Simulation summary

When orthorhombic strontium zinc oxysulfide (Pnma) is calculated with r2SCAN meta-GGA, the enthalpy of formation is -2.0 eV per atom.

We ran r2SCAN+rVV10 on monoclinic Ba2InNpS6 (P21/c) and found that its zz component of the Ba electric-field-gradient tensor in its principal axis system is -4.09 ×10²¹ V/m², its asymmetry parameter of the electric field gradient at Ba is 0.85, its size of the Ba NMR quadrupolar coupling CQ is 23.4 MHz, its highest nuclear quadrupole resonance frequency of barium is 13.0 MHz, its zz component of the In electric-field-gradient tensor in its principal axis system is 1.92 ×10²¹ V/m² and its asymmetry parameter of the electric field gradient at In is 0.36.

When tetragonal MnNiCu2 (I-4m2) is calculated with r2SCAN meta-GGA, the volume is 12 Å³/atom.

When orthorhombic Ba2SnGeTe5 (Cmc21) is calculated with HSE06 hybrid DFT, the bandgap calculated with spin–orbit coupling (SOC) is 0.00 eV.

When orthorhombic ScCoGa2 (Pnma) is calculated with r2SCAN meta-GGA, the dNN(Co–Ga) is 2.39 Å and the dNN(Sc–Co) is 2.68 Å.

When tetragonal La4Zn (I4/mmm) is calculated with r2SCAN meta-GGA, the enthalpy of formation is -0.2 eV per atom.

We ran r2SCAN meta-GGA on tetragonal Ti3NbNi12 (P4/mmm) and found that its color coordinate L* is 84, its colour parameter a* is 2, its b* coordinate in CIELAB colour space is -3 and its C* (CIELAB color) is 4.

When tetragonal NiRu2Pt2 (I4/mmm) is calculated with r2SCAN meta-GGA, the 400–700 nm absorption cross section per volume of a sphere in water in the small-particle limit is 7.3 μm²/μm³ and the 700–1350 nm absorption cross section per volume of a sphere in water in the small-particle limit is 2.1 μm²/μm³.

We ran r2SCAN+rVV10 on CsGdSe4 (P4/nbm) and found that its cesium 5p occupation number per atom is 6.0, its occupied Cs 5p band centre relative to the VBM is -9.06 eV, its gadolinium 5d occupation number per atom is 1.9, its gadolinium 4f occupation number per atom is 7.1, its occupied Gd 4f band centre relative to the VBM is -5.30 eV and its selenium 4p occupation number per atom is 4.5.

When tetragonal U2SbN2 (I4/mmm) is calculated with r2SCAN meta-GGA, the magnitude of the U spin magnetic moment with spin-orbit coupling is 1.23 Bohr magnetons, the magnitude of the Sb spin magnetic moment with spin-orbit coupling is 0.19 Bohr magnetons and the total spin magnetic moment with spin-orbit coupling is 2.80 μB per formula unit.

We ran r2SCAN meta-GGA on orthorhombic PdCu5Al2 (Pbam) and found that its real part of the relative permittivity at 633 nm is -9.2 and its imaginary part of the relative permittivity at 633 nm is 6.1.

When Na2ZnPtO4 (P2/m) is calculated with r2SCAN meta-GGA, the dNN(Pt–O) is 2.04 Å, the dNN(Zn–O) is 2.11 Å and the dNN(Na–O) is 2.31 Å.